First-principles data

Ta [Im-3m], randomly placed W atoms on Ta sites, 12.0 per 100 lattice sites | PBEsol | typical W–W nearest-neighbor distance: 3.02 Å | typical dNN(W→Ta): 2.77 Å | typical Ta–Ta nearest-neighbor distance: 2.81 Å
ZrN [Fm-3m], W randomly substituted for Zr, 12.0 defects per 100 lattice sites, i.e. 24% of the Zr sublattice | PBEsol | typical W–W nearest-neighbor distance: 2.86 Å | typical dNN(W→Zr): 2.96 Å | typical dNN(W→N): 2.14 Å | typical Zr–Zr nearest-neighbor distance: 3.12 Å | typical dNN(Zr→N): 2.21 Å | typical N–N nearest-neighbor distance: 3.05 Å